First-principles data

- LiLaC₂N₄ (P2₁/m), cadmium atom occupying a lithium lattice site (Cd_{Li}), 1 out of 4: optB88-vdW (remark: doubtful) total spin magnetic moment of the cell 0.000 Bohr magnetons, max. atomic spin moment ms 0.000 Bohr magnetons
- BaAu2 (I41/amd), (100) surface, 8.9 Å film: PBEsol electron work function 3.1 eV